According to r2SCAN, Sc₈Bi₃AsTe₄ (R3̄m) has a lattice constant a of 8.334 Å and a lattice constant c of 20.39 Å.